DFT results

* B diffusion along the Σ3(111)[1-10] symmetric tilt GB in fcc Ir: r2SCAN (remark: this method missed its lab check) migration barrier of the interstitial B (along [1-10]) 1.75 eV, migration barrier of the interstitial B (along [11-2]) 1.75 eV
* B diffusion along the coincidence interface of Rh(111) with N-terminated wurtzite AlN(000-1), matched at 4:3 surface cells, rotated by 30°, AlN strained by -0.1% and -0.1%: RPBE (remark: the same calculation in r2SCAN missed its lab check; an idealized interface) migration barrier of the interstitial B (along [-101]) 1.36 eV, migration barrier of the interstitial B (along [1-21]) 1.36 eV
* B diffusion along the Σ19 (116)[1-10] symmetric tilt grain boundary in bcc W: PBEsol (remark: the same calculation in r2SCAN missed its lab check) migration barrier of the interstitial B (along [1-10]) 1.51 eV
* diffusive transport of boron along the Cu(111)/TiN(111) coincidence interface (TiN terminated by Ti), matched at 4:3 surface cells, rotated by 30°, TiN strained by -2.4% and -2.4%: r2SCAN (remark: this method missed its lab check; an idealized interface) migration barrier of the interstitial B (along [-101]) 0.82 eV, migration barrier of the interstitial B (along [1-21]) 0.82 eV
* B diffusion in bulk hcp Ru: r2SCAN (remark: this method missed its lab check) migration barrier of the interstitial B 1.75 eV